Formula, Case, Functional, Remark, ω_harm (intensity-weighted mean) [cm-1]
α-cristobalite SiO2(101) with a single-silanol density of 4.9 nm⁻², "band of the C-C stretch of CH bonded to two C and Hf (the higher in wavenumber of 2 such; 4 modes per cell) at the reacting site after the step O-H* + HfCp2Me2 → O-Hf(C5H5)2Me* + CH4, cell area 1.6 nm²", DFT (PBEsol), such values missed their lab check in r2SCAN+rVV10; the product may have lower forms, 1378